Simulation summary

Formula	Symmetry	Theory	Mean distance from the Sc site to its first shell of neighbours [Å]
Sc6S2Se2Te5	C2/m	r2SCAN+D3(BJ)	2.782